Simulation summary

Si(100)-(2×1) slab fully H-capped at the dimers, one H per dimer atom, etch step (*Si)2(*SiH)SiCl + HCl(g) → (*Si)(*SiH)SiCl2 + *SiH (HCl breaking the Si-Si back bond), 1.18 nm² cell by RPBE//r2SCAN+rVV10 (remark: r2SCAN+rVV10 missed its lab check on barriers; other bonds change too) => activation energy from the adsorbed state 1.67 eV, apparent activation barrier relative to the separated reactants 1.77 eV, reverse activation energy 1.36 eV, highest overall barrier between any state and a later state on the energy profile 1.81 eV
methylated amorphous SiO2 (a model of SiOCH), with 2.8 Si-CH3 and 1.4 OH per nm², reaction O-H* + MoO2Br2 → O-MoO2Br* + HBr, 1.45 nm² cell by rev-vdW-DF2//r2SCAN+rVV10 (remark: r2SCAN+rVV10 missed its lab check on barriers; one patch of a glass that a learned potential made; the slab may have a lower form) => activation barrier from the adsorbed state 0.89 eV, ΔE_TS (vs. separated reactants) 0.27 eV
β-Si3N4(0001) with 6.0 NH2 and 6.0 NH per nm², reaction N-Hf(NMe2)3* + NH3 + NH3 → N-Hf(NH2)(NMe2)2* + HNMe2 + NH3 (co-reactant's ligand exchange; following N-H* + Hf(NMe2)4 → N-Hf(NMe2)3* + HNMe2; the grafted Hf is bonded to one NH and one NH2 of the surface), 1.50 nm² cell by ωB97M-V//r2SCAN+rVV10 (remark: r2SCAN+rVV10 missed its lab check on barriers) => activation energy from the adsorbed state 1.31 eV, relative energy of the transition state (zero = separated reactants) 0.25 eV, energy barrier of the reverse surface reaction, from adsorbed products 0.76 eV, max(E_j − E_i) over all states i and later states j of the reaction path, including the desorbed state 1.31 eV
amorphous HfO2 film surface with an areal OH density of 6.7/nm², reaction [C6H5N]H* + Hf(NEtMe)4 → [C6H5N]Hf(NEtMe)3* + HNEtMe (Hf(NEtMe)4 = tetrakis(ethylmethylamido)hafnium) at a full inhibitor layer of aniline (bound by aniline + OH* → C6H6N* + H2O; 4.2 per nm²), 1.19 nm² cell by HSE06-D3(BJ)//r2SCAN+rVV10 (remark: not checked against measurements; a higher saddle may lie on the way; an unconfirmed saddle; crowded by its periodic images; one patch of a glass that a learned potential made) => activation barrier from the adsorbed state 2.58 eV
Cl-covered Si(001)-2×1, reaction PH3(g) + Cl* → PH2* + HCl(g) (exchange with a surface group; the two bonds swap partners) at a surface Ge atom next to Ge, 2.36 nm² cell by rev-vdW-DF2//r2SCAN+rVV10 (remark: not checked against measurements) => activation energy from the adsorbed state 0.67 eV, relative energy of the transition state (zero = separated reactants) 0.54 eV, backward barrier from an intermediate 0.22 eV